DFT results

When monoclinic Be₂Cd₂ZnHgS₆ [No. 8] (sheared by +0.75% between the [100] and [010] axes) is calculated with GGA-PBEsol (remark: doubtful), the static dielectric constant is 11.
We ran r²SCAN on monoclinic PbHg₃Se₂Te₂ [No. 8] and found that its electron effective mass is 0.24 m_e.
When orthorhombic Sr₂CaSb₂ [No. 36] is calculated with mBEEF, the volume is 39 Å³/atom.
When triclinic Ag₂AlGaS₂Te₂ [No. 1] is calculated with HSE, the volume is 26 Å³/atom.
When D019 Ti₃In [No. 194] is calculated with r2SCAN+SOC, the calculated band gap is 0.0 eV.
We ran PET-OMat-S (machine-learned potential) on monoclinic Ir₅RhSi₄ [No. 12] ((001) in-plane biaxial strain of +2.4%) and found that its lowest optical phonon at the zone centre (negative if imaginary) is 69.49 cm⁻¹.
We ran LDA (VWN) on orthorhombic SiS₂ [No. 72] (uniaxial strain ε = -2.25% along [010]) and found that its calculated smallest direct gap is 2.850 eV.
We ran GGA-PBEsol on monoclinic In₄NSb₂As [No. 6] and found that its volume is 27 Å³/atom.